[r²SCAN] TiSn2O4 [P42/mbc]: formation energy = -2.2 eV per atom
[r2SCAN+rVV10] Bi2 S4 Sn3 Te2 [R-3m, rhombohedral]: formation energy = -0.4 eV per atom
[r²SCAN] C2 Cr1 Ti1 [R-3m, rhombohedral]: formation energy = -0.4 eV per atom
[HSE] half-Heusler TiNiSn [F-43m, cubic]: formation energy = -0.6 eV per atom
[OFR2] Al3 Fe2 [I4/mmm, tetragonal]: formation energy = -0.3 eV per atom
[r²SCAN] Cr1 Ir5 [Cmmm, orthorhombic]: formation energy = -0.2 eV per atom
[r²SCAN] Au1 Ba3 In1 [Pnma, orthorhombic]: formation energy = -0.5 eV per atom
[r²SCAN] Ge2 Ti1 [Cmcm, orthorhombic]: formation energy = -0.4 eV per atom